Simulation summary

WCu [R-3m, #166], -1.5% biaxial strain parallel to (0001)
functional: DFT-PBEsol
cell parameter a: 2.637 Å
lattice parameter c: 13.57 Å
ρ: 15.08 g/cm³
average nearest-neighbor distance: 2.637 Å
shortest Cu–neighbor distance in the first coordination shell: 2.637 Å
distance from Cu to its farthest first-shell neighbor: 2.726 Å

FeTaF6 [P42/mcm]
functional: PBE+U
cell parameter a: 4.902 Å
lattice parameter c: 8.483 Å